Computed values

harmonic transition-state theory on rev-vdW-DF2 gives the reaction MoO2Br2* → MoO2Br* + Br* on Mo(321) precovered with 5.4 Al per nm² (1.11 nm² cell) (remark: this method missed its lab check on clean surfaces' barriers; may be too fast, as any rise to the separated fragments isn't counted) a log10 of the probability of reaction per surface impingement from the gas at 300 °C of 0.0.

r²SCAN+rVV10 predicts that one adsorbed Pd atom on an Re(0001) substrate (remark: this method missed its lab check on barriers) has a hopping barrier along the easiest diffusion direction of 0.365 eV.

HSE06-D3(BJ)//r²SCAN+rVV10 gives the etch step (*Si)(*SiH)2SiF + H2O2(g) → (*SiH)2SiF(OH) + *Si(OH) (H2O2 breaking the Si-Si back bond) on Si(110):H (1 H per top Si) (1.25 nm² cell) (remark: not checked against measurements) an energy of the product state with respect to the non-interacting reactants of -4.62 eV.

DFT-r2SCAN gives zinc diffusion by exchange with a vacancy in tantalum diboride (TaB2) in P6/mmm (on Ta's site, paired with a vacancy of Ta) a Bader charge of Zn in the lowest-energy configuration of 0.72 e, a Zn magnetic moment in the lowest-energy configuration of 0 μ_B, a defect-induced volume change upon relaxation, lowest-energy state of -2.7 Å3 and a shortest Zn–B interatomic distance in the most stable configuration of 2.07 Å.

harmonic transition-state theory on rev-vdW-DF2 gives the reaction Si2H6* → 2 SiH3* on Ni/Si-terminated NiSi(111) precovered with 8.6 CO per nm² (1.16 nm² cell) (remark: this method missed its lab check on clean surfaces' barriers; the surface itself rearranges; the layer rearranges into a higher form than its reference, and a lower one may exist; the saddle has no imaginary mode on a rigid slab; DFT didn't follow the whole path) a log10 of the reverse reaction rate per site in s⁻¹ at unit coverages and 300 °C of -10.6.

LAK on r²SCAN geometries gives an O atom (bonded to 3 Ga and 1 Zn; 3.47 Å from the defect) at an O vacancy holding two H (charge +2; as one H on metal and a hydroxyl; the missing O was bonded to 3 Ga; nearest metals Ga at 1.8 Å, Ga at 1.8 Å, Ga at 2.5 Å, Ga at 3.3 Å and Ga at 3.4 Å) in amorphous ternary oxide containing gallium and zinc in a mole ratio of 5 to 1 (remark: such values missed their lab check; a learned potential made the glass) a ¹⁷O NMR quadrupolar coupling parameter C_Q of -2.82 MHz.

HSE06-D3(BJ)//r²SCAN+rVV10 predicts that the reaction O-H* + O-Y(C5H5)2* → (O)2Y(C5H5)* + CpH (later ligand exchange; following O-H* + YCp3 → O-Y(C5H5)2* + CpH; the grafted Y is bonded to one O and one OH of the surface) on hydroxylated bixbyite Y2O3(111), with 3.1 bridging OH per nm² (1.94 nm² cell) (remark: not checked against measurements) has an E_rxn to fully separated products of 1.77 eV, a ΔE_rxn (separated products, best site found) of 1.64 eV and a surface reaction energy excluding product desorption of 1.75 eV.

TASK predicts that an O vacancy with added H near the HfO2/Ge(001) interface (0.4 Å into the amorphous HfO2 from interface 1, the upper (001) face of Ge against HfO2) (remark: one site in one model; one charge is only metastable; the passivant doesn't stay bonded at the defect; includes a wider rearrangement of the stack; the same calculation in HSE06 missed its lab check) has a (+1/0) charge transition level above the Ge VBM of 1.09 eV.

ωB97M-V/C-PCM//B3LYP-D4 gives the reaction H2O2 + Si(OH)3(Ge(SiH3)3) → H2O + Si(OH)3(OGe(SiH3)3) in aqueous solution (undissociated molecules at 1 mol/L in pure water, no explicit solvent) (remark: checked against only a few measurements) a Gibbs free energy of reaction at 25 °C of -438.7 kJ/mol.

PBE0-D3(BJ)/SMD//B3LYP-D4 gives the aqueous oxidation of the Si-Ge bond of Si(OH)F2-GeH3 (a cluster model of SiGe) by H2O2 (3 further explicit waters, etchant at 1 mol/L, multistep oxidation) (remark: this method missed its lab check) a Gibbs energy change ΔG for forming the prereaction complex from the separated reactants at 25 °C of 19.4 kJ/mol, a ΔG(separated reactants → intermediate adduct) at 25 °C of 43.8 kJ/mol, a ΔG(TS2) vs. separated reactants (Ge–O forming, Si–Ge and O–O breaking, H transfer, 25 °C) of 54.4 kJ/mol and a free energy of the product complex with respect to the isolated reactants at 25 °C of -441.0 kJ/mol.

r²SCAN+rVV10//rev-vdW-DF2 gives the dissociation of adsorbed BH3 to adsorbed BH2 and H on Ru(10-15) with 1.8 preadsorbed acetylacetonate ligands per nm² (1.69 nm² cell, acac: acetylacetonate) (remark: the same calculation in rev-vdW-DF2 missed its lab check on clean surfaces' barriers; the barrier may be too high, as the path starts above the reactants' lowest state; the clean surface's cell may differ in width) a TS energy shift, covered minus clean surface, gas-referenced of 0.34 eV.

LC-ωPBE-D3(BJ)/SMD//B3LYP-D4 with no outer waters gives the reaction [TaO(OH)4(H2O)]⁻(aq) + C3H6O3(aq) ⇌ [Ta(C3H4O3)(OH)4]⁻(aq) + 2 H2O (ligand, in any protonation state: L-lactate) (remark: not checked against measurements, and ωB97M-V/SMD's mean absolute error on binding constants is 9.3 log units) a log_10 K (25 °C) of 13.0.